Compound, System, Functional, Remark, Result
amorphous ternary oxide containing indium and zinc in a mole ratio of 5 to 1, "O atom (neighbours In at 2.08 Å (which has 5 O), Zn at 2.11 Å (4 O), In at 2.20 Å (5 O), In at 2.36 Å (6 O); 2.85 Å from the defect) at an O vacancy (charge 0; the missing O was bonded to 2 In and 1 Zn; nearest metals Zn at 1.7 Å, In at 2.1 Å, In at 2.5 Å, Zn at 2.7 Å and In at 3.0 Å), broadening = 1 eV, energy calibrated to expt. ZnO peak", r2SCAN with half a core hole, such values missed their lab check; a learned potential made the glass; it may ionize in a larger cell, oxygen K-edge XAS onset (0.25 Mb cross-section threshold) 531.34 eV; center of gravity of the O K-edge absorption from 528 to 548 eV 538.11 eV; location of the 1st of 3 maxima in the O K-edge absorption cross-section 533.8 eV; O K-edge XAS peak position (peak 2 of 3) 538.2 eV; O K-edge absorption peak energy (3rd of 3 peaks) 544.3 eV
gas-phase reaction Si(CH3)3(OCH3) + SiCl(OSiH3)3 → SiCl(CH3)3 + Si(OCH3)(OSiH3)3, second reactant: a molecular model of a chloride; surface modeled: silica, r2SCAN-D4//ωB97X-D3(BJ), "not checked against measurements; part of the path wasn't followed, so the barrier may be higher; a lower saddle may exist", "enthalpy of activation at 298 K (singlet pathway, from separated reactants) 100.2 kJ mol⁻¹"